Calculated properties

formula & symmetry & theory & remark & ΔH$_{mix}$ relative to NaKCl$_2$ (P4/mmm) and NaKH$_2$ (P4/mmm) [meV atom⁻¹] \\
\hline
Na$_2$K$_2$H$_3$Cl & I4/mmm, tetragonal & MACE-MPA-0 (machine-learned potential) & doubtful: the cell and its end members may not have kept one structure & 41.48 \\
Na$_2$K$_2$HCl$_3$ & I4/mmm, tetragonal & MACE-MPA-0 (machine-learned potential) & doubtful: the cell and its end members may not have kept one structure & 23.77 \\